Q: What does HSE06 give for substitutional Li on the In site in bixbyite indium(III) oxide (C2-symmetric In site, charge -2)?
A: The distance from Li to O (the 2 nearest O) is 2.05 Å, the distance from Li to O (the 3rd to 4th nearest O) is 2.36 Å and the distance from Li to O (the 5th to 6th nearest O) is 2.45 Å.

Q: What does r2SCAN+rVV10 give for a shorted capacitor of tetragonal (P4mm) PbTiO3 (001) between RuO2-ended SrRuO3(001) electrodes (17 cation planes thick, ending in PbO, at -3% biaxial strain, cubic perovskite SrRuO3 strained to fit the film, abrupt single-domain model, planes counted from the interface that the polarization points away from) (remark: not checked against measurements)?
A: The mean cation Bader charge in cation plane 7 is 1.43 e, the mean cation Bader charge in cation plane 8 is 2.27 e, the mean cation Bader charge in cation plane 9 is 1.43 e, the mean cation Bader charge in cation plane 10 is 2.27 e, the mean cation Bader charge in cation plane 11 is 1.43 e and the mean cation Bader charge in cation plane 12 is 2.27 e.

Task: estimate the RPBE result for In diffusion along the Σ9 (221)[1-10] symmetric tilt grain boundary in fcc Cu (remark: the same calculation in r2SCAN missed its lab check).
Answer: activation energy including any defect formation (along [1-10]) 0.76 eV

Q: What does HSE06-D3(BJ)//r2SCAN+rVV10 give for the reaction SiH2Cl2(g) → SiHCl2* + H* (dissociative adsorption) at two neighbouring top atoms (bare Si and bare Si) on H-covered Si(111) surface, apart from the reacting sites (1.15 nm² cell) (remark: not checked against measurements)?
A: The adsorption energy before reaction (negative if bound) is -0.49 eV and the reaction energy (from the separated reactants to the product) is -2.76 eV.

Q: What does r2SCAN give for an O atom (bonded to 1 In and 2 Ga at 1.89 to 2.13 Å) in a-InGaZnO₄ (defect-free, quenched sample 6) (remark: such values missed their lab check; a learned potential made the glass)?
A: The quadrupole coupling C_Q of ¹⁷O is -4.01 MHz and the field-gradient asymmetry η is 0.48.

Task: estimate the r2SCAN result for the nearest metal to an H on metal at interstitial H (charge -1) in amorphous In-Ga-Zn-O (In:Ga:Zn = 3:1:2) (remark: such values missed their lab check; a learned potential made the glass; some sites aren't minima in HSE06; some sites include a lasting rearrangement of the glass; most sites probably have a lower form).
Answer: size of the quadrupole coupling C_Q of ⁷¹Ga (mean over 4 sites where that is Ga) 18.9 MHz, size of the quadrupole coupling C_Q of ⁷¹Ga (lowest of 4 sites where that is Ga) 7.9 MHz, size of the quadrupole coupling C_Q of ⁷¹Ga (highest of 4 sites where that is Ga) 27.7 MHz and scatter (1σ) of the size of the quadrupole coupling C_Q of ⁷¹Ga (over 4 sites where that is Ga) 8.3 MHz

Task: estimate the r2SCAN+rVV10 result for a neutral Ga atom on Al's site in H-covered AlN(0001)-2×2 with N adatoms (1.00 nm² cell) (remark: charges from the smooth valence density).
Answer: Bader charge of the Ga atom (in the top atomic layer (a covered site)) 1.44 e, Bader charge of the Ga atom (in the top atomic layer (a site that bears an adatom)) 1.56 e, Bader charge of the Ga atom (in the third atomic layer) 1.55 e and Bader charge of the Ga atom (in the fifth atomic layer) 1.60 e

Task: estimate the DD-RSH-CAM result for substitutional C on the Se site in wurtzite cadmium selenide (remark: spin-orbit coupling matters here, and is left out).
Answer: transition level above valence band (+3/+2) 0.30 eV, transition level below conduction band (+3/+2) 1.80 eV, transition level above valence band (+2/0) 0.73 eV, transition level below conduction band (+2/0) 1.37 eV, transition level above valence band (0/-1) 1.13 eV and transition level below conduction band (0/-1) 0.97 eV

Task: estimate the r2SCAN result for polar orthorhombic (Pca21) Hf0.5Zr0.5O2 ((111) film at +3% biaxial strain, one quasi-random Hf16Zr16O64 cell, single domain, axis 1 the long one and 3 along the polarization as counted from fluorite) (remark: not checked against measurements).
Answer: piezoelectric constant e33 -2.17 C/m², piezoelectric constant e31 -4.58 C/m², piezoelectric constant e32 -2.73 C/m², piezoelectric constant e15 -0.71 C/m² and piezoelectric constant e24 0.69 C/m²

Q: What does B2GP-PLYP-D3(BJ)//ωB97X-D3(BJ) give for the gas-phase ion-pair formation e⁻ + CrO2H2 → CrO2H⁺ (rearranged) + H⁻ + e⁻ (remark: not checked against measurements; the double hybrid and the other functionals disagree; spin-contaminated)?
A: The thermochemical threshold energy at 0 K is 10.35 eV.

Q: What does r2SCAN give for an O atom (bonded to 4 Zn; 3.21 Å from the defect) at an O vacancy holding one H (charge -1; as H on metal; the missing O was bonded to 4 Zn; nearest metals Zn at 1.8 Å, Zn at 1.8 Å, Zn at 2.2 Å, Zn at 2.7 Å and Zn at 3.3 Å) in Ga-Zn-O in the amorphous phase (Ga:Zn at. ratio 1:5) (remark: not checked against measurements; a learned potential made the glass; metals trap two of the electrons, and in HSE06 such forms are almost never as stable as charge +1; without the cell's charged background, about 0.2 eV higher per unit of positive charge; with the core hole its sign may differ)?
A: The initial-state O 1s binding-energy shift (relative to its element's mean in the defect-free film) is 0.25 eV and the initial-state O 1s binding-energy shift (relative to the same atom without the defect) is 0.11 eV.

Task: estimate the harmonic transition-state theory on r2SCAN+rVV10//rev-vdW-DF2 result for the reaction Rh(acac)(CO)2* → Rh(CH3C(O)CHC(CH2)O)(CO)2* + H* on Si-terminated MnP-type RhSi(011) (axes b < a < c) (acac: acetylacetonate) (remark: the same calculation in rev-vdW-DF2 missed its lab check on barriers).
Answer: log10 of the forward rate constant in s⁻¹ (200 °C) 10.5, log10 of the forward rate constant in s⁻¹ (300 °C) 10.9, log10 of the forward rate constant in s⁻¹ (400 °C) 11.2, log10 of the backward rate constant in s⁻¹ (300 °C, per site at unit coverages) 9.5 and log10 of the reaction probability per collision from the gas (300 °C) 0.0

Q: What does harmonic transition-state theory on optB88-vdW//rev-vdW-DF2 give for the reaction Ir(MeCp)(chd)* + O* → Ir(cyclo[CH2CHCHCHCHCH])(MeCp)* + OH* on Ir(111) precovered with 7.4 O per nm² (1.61 nm² cell, chd: 1,3-cyclohexadiene) (remark: the same calculation in rev-vdW-DF2 missed its lab check on clean surfaces' barriers; an adsorbed state may be short-lived; the barrier may be too high, as the path starts above the reactants' lowest state; may be too fast, as any rise to the separated fragments isn't counted)?
A: The log10 of the forward rate constant in s⁻¹ (200 °C, per site at unit coverages) is 6.2, the log10 of the forward rate constant in s⁻¹ (300 °C, per site at unit coverages) is 7.6 and the log10 of the forward rate constant in s⁻¹ (400 °C, per site at unit coverages) is 8.5.

Task: estimate the r2SCAN+rVV10 result for an N atom (in C3H9AlNO; bonded to 2 H and Al; accepting an H bond from O) of the adsorbed product of the step O-AlMe(OiPr)* + NH3 → O-Al(NH2)(OiPr)* + CH4 (earlier: AlMe2(OiPr) monomer binds at O-H and loses Me as CH4) on α-cristobalite SiO₂(101) surface with 4.9 single silanol groups per nm² (coverage 0.61 per nm²) (remark: the product may have lower forms).
Answer: bond length N-H 1.01 Å, bond length N-Al 1.83 Å, hydrogen-bond length from H to its acceptor (accepted from O) 2.01 Å and height above the adsorbate-free surface's top heavy atom 1.5 Å

Q: What does PBE0-D3(BJ)//ωB97X-D3(BJ) give for the gas-phase dissociation W(OH)4 → W(OH)3 + OH (remark: not checked against measurements; a ground state's spin is unsure)?
A: The bond dissociation energy at 0 K is 4.22 eV.

Task: estimate the LAK on r2SCAN geometries result for 4H-SiC (space group P6₃mc) with 0.781% of the C atoms replaced by Sn (3.8×10²⁰ cm⁻³) (periodic array of neutral dopants, site beside 4 Si (hexagonal), at the undoped r2SCAN lattice, site symmetry 3m, no spin-orbit coupling) (remark: not checked against measurements; another form is close in energy, and other methods may prefer it).
Answer: band velocity relative to the undoped band's (corrected for the array's band folding, conduction band, at the level that one electron per dopant would reach) 0.97, spectral weight kept by the unfolded band (conduction band, at the level that one electron per dopant would reach) 71 %, share of the band on Sn (conduction band, at the level that one electron per dopant would reach) 3.0 % and share of the band on the replaced atom before doping (conduction band, at the level that one electron per dopant would reach) 0.1 %

Q: What does PBEsol on r2SCAN+rVV10 geometries give for co-substituted Y_Al–O_N pair at the 180° (101̄0) DW in wurtzite-phase AlN (the zigzag inversion boundary IDB*, charge +1, defect at (0.333, 0.667, 0) and (-0.333, 0.333, 0) of the non-polar parent's cell, one defect per 93 Å² of wall, wall moving held flat) (remark: not checked against measurements)?
A: The barrier for the same area of wall without the defect is 2.868 eV.

Task: estimate the transition-state theory on rev-vdW-DF2//r2SCAN+rVV10 result for trichloro(propyl)silane adsorbed on a-Si₃N₄ with 4.3 NH₂/nm² and 4.3 NH/nm² (1.16 nm² cell) (remark: not checked against measurements; one patch of a glass that a learned potential made; the slab has a lower form).
Answer: Arrhenius activation energy of molecular desorption (250 °C) 0.50 eV, log10 of the rate constant of molecular desorption in s⁻¹ (150 °C) 11.5 and log10 of the rate constant of molecular desorption in s⁻¹ (250 °C) 12.6

Task: estimate the rev-vdW-DF2 on r2SCAN+rVV10 geometries result for one He atom in amorphous SiC:H with a hydrogen content of 42 at.% (simulation cell Si₄₀C₄₄H₆₀) (at one cell's lowest site, centred 2.12 Å from the nearest atom of the undisturbed glass, closest contact He to H 2.13 Å) (remark: not checked against measurements; the glass is a bond-switching model).
Answer: solution energy (from the free gas, negative if bound) 0.03 eV

Q: What does optB88-vdW//rev-vdW-DF2 give for AlI₂* → AlI* + I* on Al/Ir-terminated IrAl(110) (remark: the same calculation in rev-vdW-DF2 missed its lab check; DFT didn't follow the whole path)?
A: The activation barrier from the adsorbed reactant is 0.17 eV.

Q: What does r2SCAN give for an O atom (bonded to 1 In, 1 Ga and 1 Zn; 3.27 Å from the defect) at an O vacancy holding two H (charge +2; as one H on metal and a hydroxyl; the missing O was bonded to 2 In and 1 Zn; nearest metals In at 1.9 Å, Zn at 2.3 Å, In at 2.6 Å, Ga at 2.9 Å and Ga at 3.3 Å) in amorphous In-Ga-Zn-O (In:Ga:Zn = 3:2:1) (remark: not checked against measurements; a learned potential made the glass; without the cell's charged background, about 0.2 eV higher per unit of positive charge; with the core hole its sign may differ)?
A: The initial-state O 1s binding-energy shift (relative to its element's mean in the defect-free film) is -0.29 eV and the initial-state O 1s binding-energy shift (relative to the same atom without the defect) is 0.52 eV.

Task: estimate the HSE06-D3(BJ)//r2SCAN+rVV10 result for the reaction Si2H6(g) → Si2H5* + H* (dissociative adsorption) at the two atoms of one dimer (bare Si and bare Si) on clean Si(001)-2×1 having a lone carbon atom in the subsurface position just under the site (2.36 nm² cell) (remark: r2SCAN+rVV10 missed its lab check on barriers).
Answer: activation barrier (from the adsorbed state) 0.16 eV, transition-state energy (relative to the separated reactants) -0.63 eV, reverse barrier 2.09 eV and overall barrier (largest rise from any state to a later one) 0.16 eV

Task: estimate the optB88-vdW//rev-vdW-DF2 result for SiH₂F_ads on ruthenium (0001) (remark: the same calculation in rev-vdW-DF2 missed its lab check; some starts fell apart, so it may be short-lived).
Answer: formation energy (against HF(g), SiH4(g) and H2(g)) -3.44 eV

Q: What does PBEsol on r2SCAN+rVV10 geometries give for a (110) superlattice of rock-salt SrO and BaO (1 and 1 cation planes in turn, stress-free, space group P4mm, pseudocubic axes a ≤ b) (remark: not checked against measurements)?
A: The mean Born effective charge of O along a is -2.61 e, the mean Born effective charge of O along b is -2.61 e and the mean Born effective charge of O along c is -2.59 e.

Q: What does HSE06 on r2SCAN geometries give for 4H-SiC (space group P6₃mc) with 1.56% of the Si atoms replaced by Sn (7.6×10²⁰ cm⁻³) (periodic array of neutral dopants, site beside 4 C (hexagonal), at the undoped r2SCAN lattice, site symmetry 3m, no spin-orbit coupling) (remark: this method missed its lab check; another form is close in energy, and other methods may prefer it)?
A: The calculated change in the band gap on doping (between the host-like band edges) is -0.004 eV.

Task: estimate the ωB97X-D3(BJ) result for gaseous NiCl2(thf)⁺ (doublet, in loosely held pieces, cation of: dichloro(tetrahydrofuran)nickel) (remark: DFT may falsely share the charge between the ion's pieces).
Answer: zero-point energy 3.205 eV

Task: estimate the LDA result for a (110) superlattice of perovskite SrTiO3 and BaTiO3 (1 and 3 cation planes in turn, stress-free, space group Pm, pseudocubic axes a ≤ b) (remark: not checked against measurements; the cell is polar, so this may be a frozen ferroelectric's response; omits the quantum motion that keeps real SrTiO3 non-polar).
Answer: ionic polarization from formal charges 15.5 μC/cm²

Q: What does r2SCAN give for a Ga atom (bonded to 5 O; 2.64 Å from the defect) at an O vacancy holding two H (charge +2; as one H on metal and a hydroxyl; the missing O was bonded to 4 Ga; nearest metals Ga at 1.8 Å, Ga at 2.1 Å, Ga at 2.2 Å, Ga at 2.4 Å and Ga at 3.3 Å) in a-Ga₂O₃ (remark: such values missed their lab check; a learned potential made the glass)?
A: The quadrupole coupling C_Q of ⁷¹Ga is -15.1 MHz and the field-gradient asymmetry η is 0.45.

Task: estimate the r2SCAN molecular dynamics result for one impact of a neutral 8 eV He atom on clean (100) surface of tungsten (incident along the normal, on a line that passes 0.90 Å from W at the top and 1.31 Å from W 1.5 Å below the top, slab at 0 K, depths below the host's highest atom, negative above it) (remark: one trajectory, not a mean).
Answer: gain in potential energy (at 92.9 fs) 0.30 eV

Task: estimate the detailed balance with unit sticking on rev-vdW-DF2 result for AlH₂(Me-amd) adsorbed on Al/Sc-terminated Al₃Sc(111) (Me-amd: N,N'-dimethylacetamidinate) (remark: this method missed its lab check on binding energies; some starts fell apart, so it may be short-lived).
Answer: log10 of the desorption rate constant in s⁻¹ (200 °C) 5.5, log10 of the desorption rate constant in s⁻¹ (300 °C) 8.2 and log10 of the desorption rate constant in s⁻¹ (400 °C) 10.1

Q: What does ωB97X-D3(BJ) give for the reaction of NiCl₂ with CH₃OH to form Ni(CH₃O)Cl and HCl in the gas phase?
A: The Ni-Cl distance (reacting bond in the first reactant) is 2.07 Å, the Ni-Cl Mayer bond order (reacting bond in the first reactant) is 1.15, the Hirshfeld charge on the Ni in the first reactant is 0.41 e, the H-O distance (reacting bond in the second reactant) is 0.96 Å and the H-O Mayer bond order (reacting bond in the second reactant) is 0.98.

Q: What does ωB97M-V//ωB97X-D3(BJ) give for the gas-phase dissociation dmae → (CH3)2NCH2CHO + H (parent molecule: 2-dimethylaminoethoxyl radical) (remark: not checked against measurements)?
A: The bond dissociation energy at 0 K is 0.77 eV.